Simulation summary

K2C3O5N4 [#14]
functional: r2SCAN
nearest neighbours (C–O): 1.25 Å
nearest neighbours (O–N): 1.25 Å
nearest neighbours (N–N): 1.31 Å
nearest neighbours (C–N): 1.36 Å
nearest neighbours (K–O): 2.74 Å

La3IrIn2 [#65]
functional: r2SCAN
nearest neighbours (La–Ir): 2.70 Å
nearest neighbours (In–In): 3.23 Å

Sc4GeC2Sb [P-6m2]
functional: r2SCAN
nearest neighbours (Sc–C): 2.27 Å
nearest neighbours (Sc–Ge): 2.92 Å
nearest neighbours (Sc–Sb): 3.11 Å

YCu3Se3 [#148]
functional: r2SCAN
nearest neighbours (Cu–Se): 2.41 Å
nearest neighbours (Y–Se): 2.86 Å

SbNH3F6 [C2/c]
functional: r2SCAN+rVV10
nearest neighbours (N–H): 1.03 Å
nearest neighbours (H–F): 1.71 Å
nearest neighbours (Sb–F): 1.88 Å

ordered Ba0.6Ca0.4 [#161]
functional: r2SCAN
nearest neighbours (Ca–Ca): 3.55 Å
nearest neighbours (Ba–Ca): 4.02 Å

Sc2HfIr [Cmcm]
functional: r2SCAN
nearest neighbours (Hf–Ir): 2.65 Å
nearest neighbours (Sc–Ir): 2.72 Å

NiRh4Zn2Ge [#123]
functional: r2SCAN
nearest neighbours (Rh–Ge): 2.57 Å
nearest neighbours (Rh–Zn): 2.57 Å
nearest neighbours (Ni–Rh): 2.58 Å